| crystal | symmetry | method | density of states at the Fermi energy including spin-orbit interaction [per eV per atom] |
|---|---|---|---|
| Li-Sn compound Li2Sn | Cmcm, #63 | r2SCAN | 0.16 |
| SrRh6SiBi3 | P-6m2, #187 | r2SCAN | 0.37 |
| Pd-Cu-Au compound PdCu3Au | C2/c, #15 | r2SCAN | 0.29 |
| Gd2OsB6 | Pbam | r2SCAN | 0.06 |